We ran MACE-MPA-0 (machine-learned potential) on AgNb [No. 129] and found that its formation energy is 0.06 eV per atom.